Calculated properties

In14Mg4Sb17 (#8) (temperature: melting, phases: both) was studied in ab initio molecular dynamics (r2SCAN+rVV10, at a learned potential's melting point) (remark: with its light atoms made heavier), where its average atomic diffusion coefficient in the melt at the calculated melting point (AIMD) equals 2.2 10⁻⁵ cm²/s. In3Na (#62) (temperature: melting, phases: both) was studied in ab initio molecular dynamics (r2SCAN, at a learned potential's melting point) (remark: with its light atoms made heavier), where its average atomic diffusion coefficient in the melt at the calculated melting point (AIMD) equals 0.5 10⁻⁵ cm²/s. half-Heusler BiNiMg was studied in ab initio molecular dynamics (r2SCAN, at a learned potential's melting point) (remark: with its light atoms made heavier), where its average atomic diffusion coefficient in the melt at the calculated melting point (AIMD) equals 1.0 10⁻⁵ cm²/s.